Simulation summary

tetragonal MnAgAl2 (P4/mmm) / DFT (LDA) / net moment 0.53 μB/atom
hexagonal VFeSb (P6_3/mmc), (11-20) face, 8.7 Å thick layer / BEEF-vdW (remark: doubtful) / net moment 0.08 μB/atom
rhombohedral CoCu (R-3m) / hybrid DFT (HSE06) (remark: doubtful: the cells may be in different spin or electronic states, so their differences needn't come from the stated change) / net moment 0.93 μB/atom
cubic VMnRuZn (F-43m) / BEEF-vdW (remark: doubtful) / net moment 0.49 μB/atom